First-principles data

With r²SCAN, we obtain for a neutral vacancy on the O sublattice in BaSr2GaO4F (I4/mcm) (O-rich) a unrelaxed formation energy of 5.63 eV and a change of net moment of 0.0 μB.

With r²SCAN, we obtain for a neutral O vacancy in Cu6InO8 (Fm-3m) (O-rich) a unrelaxed formation energy of 3.01 eV and a change of net moment of -1.3 μB.

Calculations on a neutral vacancy on the C sublattice in Hf5TaC6 (hafnium tantalum carbide) (C2/m) (site 8j at 0.25 0.34 0.75, C-rich) with r²SCAN yield a unrelaxed formation energy of 2.06 eV and a change of net moment of 0.0 μB.

Calculations on a neutral vacancy on the Y sublattice in Y-Sc-Zn-Al compound YScZnAl (F-43m) (Y-rich) with r²SCAN yield a unrelaxed formation energy of 2.71 eV and a change of net moment of 0.0 μB.

With r²SCAN, we obtain for a neutral S vacancy in Cu2HgIn2S5 (Cm) (site 2a at 0.9 0 0.12, S-rich) a unrelaxed formation energy of 2.78 eV and a change of net moment of 0.0 μB.

Calculations on a neutral Te vacancy in kotulskite (PdTe) (P63/mmc) (Te-rich) with r²SCAN yield a unrelaxed formation energy of 1.47 eV and a change of net moment of 0.0 μB.

Calculations on a neutral vacancy on the O sublattice in BaCu3O4 (barium copper oxide) (Cmmm) (O-rich) with r²SCAN yield a unrelaxed formation energy of 3.16 eV and a change of net moment of 0.0 μB.

Calculations on a neutral vacancy on the O sublattice in claudetite (diarsenic trioxide) (P21/c) (site 4e at 0.14 0.22 0.57, O-rich) with r2SCAN+rVV10 yield a unrelaxed formation energy of 3.82 eV and a change of net moment of 0.0 μB.

With r²SCAN, we obtain for a neutral vacancy on the Mn sublattice in MAB phase manganese aluminium boride (Mn-rich) a unrelaxed formation energy of 2.10 eV and a change of net moment of 3 μB.

Calculations on a neutral vacancy on the Cr sublattice in chromium tetraboride (Immm) (Cr-rich) with r²SCAN yield a unrelaxed formation energy of 5.46 eV and a change of net moment of 0.0 μB.

With r²SCAN, we obtain for a neutral Ir vacancy in tolovkite (IrSbS) (P213) (Ir-rich) a unrelaxed formation energy of 3.75 eV and a change of net moment of 1 μB.

With r²SCAN, we obtain for a neutral vacancy on the O sublattice in Nb2(PO4)3 (C2/c) (site 8f at 0.07 0.43 0.92, O-rich) a unrelaxed formation energy of 5.45 eV and a change of net moment of 0.0 μB.

Calculations on a neutral vacancy on the Ru sublattice in layered perovskite SRO214 (Ru-rich) with r²SCAN yield a unrelaxed formation energy of 5.33 eV and a change of net moment of 2 μB.

With r2SCAN+rVV10, we obtain for a neutral vacancy on the Mn sublattice in monoclinic MnSb2S4 (site 2a at 0 0 0, Mn-rich) a unrelaxed formation energy of 3.10 eV and a change of net moment of 5 μB.

Calculations on a neutral vacancy on the Fe sublattice in Sc6FeTe2 (scandium iron telluride) (P-62m) (Fe-rich) with r²SCAN yield a unrelaxed formation energy of 1.09 eV and a change of net moment of -1.8 μB.

Calculations on a neutral vacancy on the Te sublattice in silver gallium ditelluride (I-42d) (Te-rich) with r2SCAN+rVV10 yield a unrelaxed formation energy of 3.51 eV and a change of net moment of 0.0 μB.